Calculated properties

B trapped at a vacancy of Mo in Mo3Al [Pm-3n] (B next to 11 Mo and 1 Al, one Al atom moved from its own site to a site of Mo, including the vacancy's formation, B taken from α-rhombohedral B, removed Mo referred to the pure element) was studied in PBEsol on rescaled r²SCAN geometries (remark: not checked against measurements), where its solution energy without ZPE correction equals 2.49 eV.

Within ωB97M-V/C-PCM//B3LYP-D4, the aqueous cleavage of the Si-H bond of SiH(SiH3)2-H (a cluster model of silicon) by HF2⁻ (1 further explicit water, etchant at 1 mol/L, associative path) (remark: this method missed its lab check; rough, as its top isn't a saddle; with so few waters the barrier may be far off) is found to have a log10 k (Eyring, per bond, k in s⁻¹, 25 °C, 1 M etchant) of -1.9.

Within RPBE//rev-vdW-DF2, CCHCHCC(a) → CCHCHC(a) + C(a) on the iridium (100) surface is found to have an intrinsic activation energy of the surface step, from the adsorbed reactant of 1.35 eV.

the reaction Rh(C2H4)2(acac)* → Rh(C2H4)(acac)* + C2H4* on Rh(111) precovered with 7.6 CO per nm² (1.57 nm² cell, acac: acetylacetonate) was studied in r²SCAN+rVV10//rev-vdW-DF2 (remark: the same calculation in rev-vdW-DF2 missed its lab check on clean surfaces' barriers; the barrier may be far too high, as the path may not begin at the reactant's lowest pose; a lower path may have been missed; no saddle was found on the path; the slab's lower magnetic state isn't used), where its activation energy along the proposed path, from the adsorbed reactant equals 0.88 eV.